Computed values

With r2SCAN, we obtain for HfZrAu4Cu2Zn4 [C2/m] (remark: doubtful: the cell and its end members may not have kept one structure) an energy of mixing from ZrAu2CuZn2 and HfAu2CuZn2 in the P-3m1 structure of 0.308 meV/atom.